Q: What does r²SCAN on HSE06 geometries give for the Cu interstitial neighboring C substituting for O in low quartz (SiO2) (charge +1, spin 1, about C1 symmetry, nucleus: O with 2 Si at 1.61 to 1.62 Å, 2.7 Å from the atom with the most spin) (remark: the ground state is unsure; in a test radical the isotropic part was over 25% off the all-electron value)?
A: The a_iso(¹⁷O) is -12.8 MHz and the anisotropic ¹⁷O hyperfine coupling constant b (A∥ = a + 2b) is -2.63 MHz.

Task: estimate the DD-PBE0 on HSE06 geometries result for a Zn-on-Ga antisite defect neighboring Si substituting for Ga in ZnGaInO4 in P2/m (Ga and Zn ordered in rows, charge +1, spin 1/2, about C1 symmetry, nucleus: O with 1 Ga at 1.94 Å and 2 Zn at 2.06 to 2.15 Å, with the most spin).
Answer: a_iso(¹⁷O) -52.0 MHz, anisotropic ¹⁷O hyperfine coupling constant b (A∥ = a + 2b) -121 MHz, quadrupolar coupling constant χ of oxygen-17 -12.3 MHz and N↑ − N↓ in the atom's Voronoi cell 0.793 electrons

Task: estimate the HSE result for Sb substituting for Si in Si2N2O in Cmc2_1 (charge 0, spin 1/2, about C1 symmetry, nucleus: O with 1 Si at 1.64 Å and 1 Sb at 1.98 Å, 1.98 Å from the atom with the most spin).
Answer: a_iso(¹⁷O) -115 MHz, anisotropic ¹⁷O hyperfine coupling constant b (A∥ = a + 2b) -37.8 MHz, quadrupolar coupling constant χ of oxygen-17 4.39 MHz, asymmetry parameter η 0.79, N↑ − N↓ in the atom's Voronoi cell 0.222 electrons and integrated s spin density inside the atomic PAW sphere 0.014 electrons

Task: estimate the PBEsol on HSE06 geometries result for Ti substituting for Hf in ordered Hf0.5Zr0.5O2 in Pc (polar orthorhombic phase, Hf and Zr in alternate (001) planes, charge +2, spin 1, about C1 symmetry, nucleus: O with 2 Zr at 2.19 to 2.31 Å, 1 Ti at 2.21 Å and 1 O at 2.49 Å, with the most spin) (remark: a lower, rearranged state exists).
Answer: a_iso(¹⁷O) -11.4 MHz, anisotropic ¹⁷O hyperfine coupling constant b (A∥ = a + 2b) -42.7 MHz, quadrupolar coupling constant χ of oxygen-17 -8.26 MHz and N↑ − N↓ in the atom's Voronoi cell 0.590 electrons

Q: What does r²SCAN on HSE06 geometries give for La substituting for Hf in monoclinic HfO2 (charge 0, spin 1/2, about C1 symmetry, nucleus: O with 1 O at 2.10 Å and 4 Hf at 2.19 to 2.46 Å, 2.1 Å from the atom with the most spin) (remark: in a test radical the isotropic part was over 25% off the all-electron value)?
A: The a_iso(¹⁷O) is -93.2 MHz and the anisotropic ¹⁷O hyperfine coupling constant b (A∥ = a + 2b) is -69.3 MHz.

Task: estimate the DD-PBE0 on HSE06 geometries result for the N interstitial in sapphire (Al2O3) (charge +1, spin 1, about C1 symmetry, nucleus: O with 4 Al at 1.85 to 2.00 Å, 2.34 Å from the atom with the most spin) (remark: a lower, rearranged state exists; the ground state is unsure).
Answer: a_iso(¹⁷O) -8.25 MHz, anisotropic ¹⁷O hyperfine coupling constant b (A∥ = a + 2b) -3.82 MHz, quadrupolar coupling constant χ of oxygen-17 2.11 MHz and N↑ − N↓ in the atom's Voronoi cell 0.040 electrons

Task: estimate the DD-PBE0 on HSE06 geometries result for Cr substituting for Zn in wurtzite ZnO in P6_3mc (charge +2, spin 1, about C3v symmetry, nucleus: O with 4 Zn at 1.94 to 1.99 Å, 3.77 Å from the atom with the most spin, mean of 3 alike).
Answer: a_iso(¹⁷O) -0.31 MHz, anisotropic ¹⁷O hyperfine coupling constant b (A∥ = a + 2b) -0.19 MHz, quadrupolar coupling constant χ of oxygen-17 0.37 MHz and N↑ − N↓ in the atom's Voronoi cell 0.000 electrons

Q: What does r²SCAN on HSE06 geometries give for Fe on Ti's site in rutile TiO2 in P42/mnm (charge 0, spin 2, about D2h symmetry, nucleus: O with 2 Ti at 1.88 to 1.89 Å and 1 Fe at 2.05 Å, 2.05 Å from the atom with the most spin, mean of 2 alike) (remark: in a test radical the isotropic part was over 25% off the all-electron value)?
A: The a_iso(¹⁷O) is -18.0 MHz and the anisotropic ¹⁷O hyperfine coupling constant b (A∥ = a + 2b) is -2.52 MHz.

Q: What does HSE give for an oxygen divacancy in cubic Y2O3 in Ia-3 (charge -1, spin 1/2, about C2 symmetry, nucleus: O with 4 Y at 2.22 to 2.32 Å, 4.58 Å from the atom with the most spin, mean of 2 alike)?
A: The a_iso(¹⁷O) is -4.62 MHz, the anisotropic ¹⁷O hyperfine coupling constant b (A∥ = a + 2b) is -0.83 MHz, the quadrupolar coupling constant χ of oxygen-17 is -0.68 MHz, the asymmetry parameter η is 0.45, the N↑ − N↓ in the atom's Voronoi cell is 0.021 electrons and the integrated s spin density inside the atomic PAW sphere is 0.001 electrons.

Task: estimate the DD-PBE0 on HSE06 geometries result for Mn on Ga's site in β-Ga2O3 in C2/m (charge 0, spin 2, on the Ga site with 6 O at a mean 2.00 Å, about C1 symmetry, nucleus: O with 3 Ga at 1.84 to 2.03 Å and 1 Mn at 2.21 Å, 2.21 Å from the atom with the most spin).
Answer: a_iso(¹⁷O) -12.0 MHz, anisotropic ¹⁷O hyperfine coupling constant b (A∥ = a + 2b) -2.41 MHz and N↑ − N↓ in the atom's Voronoi cell 0.056 electrons

Q: What does DD-PBE0 on HSE06 geometries give for interstitial F next to interstitial F in bixbyite In2O3 in Ia-3 (charge -1, spin 1/2, about C1 symmetry, nucleus: O with 4 In at 2.13 to 2.20 Å, 2.67 Å from the atom with the most spin)?
A: The a_iso(¹⁷O) is -7.34 MHz, the anisotropic ¹⁷O hyperfine coupling constant b (A∥ = a + 2b) is -8.88 MHz, the quadrupolar coupling constant χ of oxygen-17 is 1.27 MHz and the N↑ − N↓ in the atom's Voronoi cell is 0.048 electrons.

Q: What does DD-PBE0 on HSE06 geometries give for a Zr vacancy defect in zircon-type ZrSiO4 (charge +1, spin 1/2, about C1 symmetry, nucleus: O with 1 Si at 1.63 Å and 2 Zr at 2.11 to 2.32 Å, 2.77 Å from the atom with the most spin) (remark: the state is in doubt)?
A: The a_iso(¹⁷O) is -5.70 MHz, the anisotropic ¹⁷O hyperfine coupling constant b (A∥ = a + 2b) is -5.08 MHz and the N↑ − N↓ in the atom's Voronoi cell is 0.026 electrons.

Task: estimate the DD-PBE0 on HSE06 geometries result for Si on Hf's site in HfSiO4 in I41/amd (charge +1, spin 1/2, about C1 symmetry, nucleus: O with 1 Si at 1.67 Å and 1 Hf at 2.15 Å, with the most spin) (remark: a lower, rearranged state exists).
Answer: a_iso(¹⁷O) -52.5 MHz, anisotropic ¹⁷O hyperfine coupling constant b (A∥ = a + 2b) -119 MHz, quadrupolar coupling constant χ of oxygen-17 -13.2 MHz and N↑ − N↓ in the atom's Voronoi cell 0.766 electrons

Task: estimate the HSE result for an oxygen divacancy in alpha-quartz GeO2 in P3_121 (charge -1, spin 1/2, about C2 symmetry, nucleus: O with 2 Ge at 1.71 to 1.83 Å, 1.83 Å from the atom with the most spin, mean of 2 alike).
Answer: a_iso(¹⁷O) 3.06 MHz, anisotropic ¹⁷O hyperfine coupling constant b (A∥ = a + 2b) -3.70 MHz, quadrupolar coupling constant χ of oxygen-17 -7.54 MHz, asymmetry parameter η 0.50, N↑ − N↓ in the atom's Voronoi cell 0.018 electrons and PAW-sphere p spin population of the atom 0.015 electrons

Task: estimate the r²SCAN on HSE06 geometries result for an O vacancy defect neighboring C substituting for O in baddeleyite (ZrO2) (charge +1, spin 1/2, on the O site with 4 Zr at a mean 2.21 Å and the O site with 3 Zr at a mean 2.09 Å, about C1 symmetry, nucleus: O with 3 Zr at 2.06 to 2.14 Å, 4.44 Å from the atom with the most spin) (remark: this charge is never the stable one; in a test radical the isotropic part was over 25% off the all-electron value).
Answer: a_iso(¹⁷O) -10.9 MHz and anisotropic ¹⁷O hyperfine coupling constant b (A∥ = a + 2b) -3.10 MHz

Task: estimate the r²SCAN on HSE06 geometries result for N on O's site next to a vacancy of Mg in MgO in Fm-3m (charge -2, spin 1/2, about C4v symmetry, nucleus: O with 6 Mg at 2.09 to 2.18 Å, 2.96 Å from the atom with the most spin, mean of 4 alike) (remark: in a test radical the isotropic part was over 25% off the all-electron value).
Answer: a_iso(¹⁷O) -5.77 MHz and anisotropic ¹⁷O hyperfine coupling constant b (A∥ = a + 2b) -2.96 MHz